Compound; Space group; Method; Result
NiIr₄; R3̄m, No. 166; DFT-r2SCAN; "optical reflectivity R at 450 nm 72 %; optical reflectivity R at 550 nm 74 %; optical reflectivity R at 633 nm 76 %; optical reflectivity R at 650 nm 76 %"
KCdAu₃(CN)₆; P312, No. 149; DFT-r2SCAN; formation energy per atom 0.1 eV per atom
MnTiSb₂O₈; Cmmm, No. 65; r2SCAN+U; separation of the two highest valence bands in the VBM spin channel 0.09 eV
MnIn2SnO6; R3; DFT-HSE06; "theoretical smallest direct gap 1.66 eV; theoretical E_gap with SO coupling 1.66 eV"
Y2Sc3Sb2; C2/m; r2SCAN+rVV10; ρλ figure of merit along the worst transport axis 136 ×10⁻¹⁶ Ω m²
KLaO₂; R3̄m, No. 166; DFT-r2SCAN; "average Bader volume of K 20.1 Å³; average Bader volume of La 19.4 Å³; average Bader volume of O 17.4 Å³"
TaNbW; C2/m, No. 12; DFT-r2SCAN; "number of electrons in occupied 5d states per Ta atom 4.0; mean energy of the filled tantalum 5d states measured from the Fermi level -1.96 eV; number of electrons in occupied 4d states per Nb atom 4.3; mean energy of the filled niobium 4d states measured from the Fermi level -1.89 eV; number of electrons in occupied 5d states per W atom 5.0; mean energy of the filled tungsten 5d states measured from the Fermi level -2.00 eV"
Hf₆CoAs₂; P6̄2m, No. 189; DFT-r2SCAN; "Co-site Vzz 8.98 ×10²¹ V/m²; EFG asymmetry parameter η at the Co site 0.00; magnitude of the Co quadrupole coupling constant 91.2 MHz; highest ν_NQR(Co) 19.5 MHz; As-site Vzz -3.19 ×10²¹ V/m²; EFG asymmetry parameter η at the As site 0.00"
Tb6PuO12; R-3; DFT-r2SCAN; local magnetic moment on Pu excluding 4f moments 2.06 μ_B
Zn3AsP; P21/m; DFT-r2SCAN; "pressure derivative of the band gap -161 meV/GPa; theoretical derivative of the band gap with respect to ln V 5.33 eV; bulk modulus B 33.2 GPa"
Fr₂VCl₅F; I4mm, No. 107; r2SCAN+U+rVV10; "hole effective mass in the ab plane 12 m_e; mh* along c 5.8 m_e"
BaPb₂Ti₂O₇; R32, No. 155; r2SCAN + spin-orbit coupling; "valence-band spin-splitting energy 0.00 meV; conduction-band spin splitting 48 meV"
Ti₂Ni₂Cu; P4/mbm, No. 127; DFT-r2SCAN; formation energy per atom -0.3 eV per atom
Ti₂FeGa; P4/mmm, No. 123; DFT-r2SCAN; "nearest-neighbour Ti–Fe distance 2.60 Å; nearest-neighbour Ti–Ga distance 2.74 Å"
La₂Pd₃PtSn₄; P4̄m2, No. 115; DFT-r2SCAN; formation energy per atom -0.9 eV per atom
Hf₃NiCu₂Al₃; P6̄2m, No. 189; DFT-r2SCAN; mean imaginary dielectric constant ε₂ due to interband transitions at wavelengths of 800 to 2500 nm 39
Li₂B₂O₄(OH)₄; P2₁/c, No. 14; r2SCAN + spin-orbit coupling; "valence-band spin-splitting energy 0.00 meV; α (VB spin splitting) 0.00 eV Å; conduction-band spin splitting 0.00 meV; k-linear conduction-band spin-splitting coefficient 0.00 eV Å"
Ag₂AlSn; P4/mmm, No. 123; DFT-r2SCAN; "C_abs/V of a small sphere in water (400–700 nm) 8.0 μm²/μm³; C_abs/V of a small sphere in water (700–1350 nm) 2.5 μm²/μm³"
Mg₆Rh₅Pt; Immm, No. 71; DFT-r2SCAN; "ε′(633 nm) -6.7; imaginary part of the dielectric constant at a wavelength of 633 nm 14"
Rb₅HfS₄; Pmmn, No. 59; r2SCAN+rVV10; "average Bader volume of Rb 34.1 Å³; average Bader volume of Hf 15.6 Å³; average Bader volume of S 43.6 Å³"
CsAg₂TiCl₈; P1̄, No. 2; r2SCAN+rVV10; "electron effective mass mn* (density of states) 7.1 m_e; conduction band effective density of states Nc at room temperature 4.7e+20 cm⁻³; energy separation to the next conduction band of the same spin 1.07 eV; mh 2.2 m_e; hole DOS effective mass 4.6 m_e; hole effective density of states (Nv) at room temperature 2.4e+20 cm⁻³"
Sr₄RhPd; C2/c, No. 15; DFT-r2SCAN; V/N 33 Å³ per atom
Rb₄Y₃ScS₈; R3̄m, No. 166; r2SCAN+rVV10; "Y-site Vzz 2.53 ×10²¹ V/m²; EFG asymmetry parameter η at the Y site 0.22; Sc-site Vzz 0.52 ×10²¹ V/m²; EFG asymmetry parameter η at the Sc site 0.00; magnitude of the Sc quadrupole coupling constant 2.79 MHz; highest ν_NQR(Sc) 0.598 MHz"
Sr2InAl; P4/mmm; DFT-r2SCAN; ρλ figure of merit along the worst transport axis 17.0 ×10⁻¹⁶ Ω m²